Calculations on Mg<sub>2</sub>EuCa<sub>2</sub> (P4<sub>2</sub>/mnm, #136) with DFT-PBE yield a net magnetization of 0.0 μB per atom.
Calculations on CoBa<sub>3</sub>S<sub>5</sub> (I4/mcm, #140) with DFT-r2SCAN yield a net magnetization of 0.0 μB per atom.
Calculations on ordered AgBr<sub>0.5</sub>Cl<sub>0.5</sub> (P3m1, #156) with DFT-HSE06 yield a net magnetization of 0.0 μB per atom.
With DFT-r2SCAN, we obtain for norsethite-type BaFeC<sub>2</sub>O<sub>6</sub> (R-3m, #166) (remark: the magnetic order is undecided) a net magnetization of 0.0 μB per atom.
With DFT-r2SCAN, we obtain for CoNaAsO<sub>4</sub> (R-3, #148) a net magnetization of 0.4 μB per atom.
Calculations on LaRhZn2 (Cmcm) with DFT-r2SCAN yield a net magnetization of 0.0 μB per atom.
With DFT-HSE06, we obtain for LiKS<sub>2</sub>O<sub>7</sub> (C2, #5) a net magnetization of 0.0 μB per atom.
Calculations on NiCrO<sub>4</sub> (nickel(II) chromate) (Cmcm, #63) with DFT-r2SCAN yield a net magnetization of 0.0 μB per atom.
Calculations on WVSr<sub>2</sub>O<sub>6</sub> (I4/m, #87) with r2SCAN+rVV10 yield a net magnetization of 0.0 μB per atom.
Calculations on Co<sub>4</sub>OCl<sub>6</sub> (F-43m, #216) with r2SCAN+U yield a net magnetization of 0.0 μB per atom.
Calculations on KCdBi (P4/nmm) with DFT-PBE yield a net magnetization of 0.0 μB per atom.
Calculations on Au<sub>2</sub>PdMn<sub>2</sub> (I4/mmm, #139) with DFT-r2SCAN yield a net magnetization of 0.0 μB per atom.